First-principles data

GeO2 (germanium(IV) oxide) (P2_13, cubic) by WC -> computed smallest direct gap 3.312 eV [measured: GeO2 (rutile, P42/mnm): band gap 4.68 eV]